First-principles data

| crystal | space group | system | method | remark | result | observed |
|---|---|---|---|---|---|---|
| monoclinic Sc2InAl3N6 | Cm | -1.5% (001) biaxial strain | r²SCAN | - | mean electron effective mass 0.59 electron masses | - |
| tetragonal Na4AsBr | I4/mmm | - | GGA-PBE | - | lattice constant a 6.684 Å; lattice constant c 7.792 Å; density 2.355 g/cm³; mean distance to the nearest neighbour 3.062 Å; shortest distance from As to its first shell of neighbours 3.062 Å; longest distance from As to its first shell of neighbours 3.062 Å | - |
| rhombohedral PbFe2SnO6 | R3 | - | GGA-PBE | without LO-TO splitting | highest zone-center phonon frequency 586 cm⁻¹ | - |
| Sr3CdFe2O6 | C2/m | - | PET-OMat-S (machine-learned potential) | - | shear modulus (Hill average) 46.89 GPa; Young's modulus (Hill average) 119.2 GPa; Poisson's ratio (Hill average) 0.271; longitudinal speed of sound in a polycrystal 5.254 km/s; transverse speed of sound in a polycrystal 2.943 km/s; elastic Debye temperature 396.3 K | - |
| hexagonal yttrium nitride (YN) | P63/mmc | B4-type starting model | B3LYP | - | calculated band gap 2.2 eV | YN (Fm-3m): band gap 1.5 eV |
| orthorhombic HfTi3O8 | Immm | - | GGA-PBEsol | without LO-TO splitting | highest zone-center phonon frequency 801 cm⁻¹ | - |
| tetragonal Al3PAs2 | I-4m2 | - | SevenNet-l3i5 (machine-learned potential) | - | elastic constant C44 45.87 GPa; Poisson's ratio (Hill average) 0.300; Vickers hardness (empirical estimate) 5.213 GPa; longitudinal speed of sound in a polycrystal 6.122 km/s; transverse speed of sound in a polycrystal 3.273 km/s; elastic Debye temperature 385.6 K | - |
| Ga2CS | R3m | - | PET-MAD-S 1.6 (machine-learned potential) | - | volume 16 Å³ per atom | - |